Computed values

crystal & space group & case & measured & functional & remark & result \\
\hline
zinc blende indium phosphide & No. 216 & S on the P site & InP (F-43m): defect level below the conduction band 7 meV (for S, donor) & HSE06 + a hydrogenic model with r2SCAN's band mass & this method missed its lab check & transition level above valence band (+1/0) 1.42 eV; transition level below conduction band (+1/0) 0.00 eV \\
zinc-blende GaAs & F-43m & Cl on As's site & - & r2SCAN & - & Bader charge of the Cl atom (defect charge +2) -0.66 e; Bader charge of the Cl atom (defect charge 0) -0.69 e \\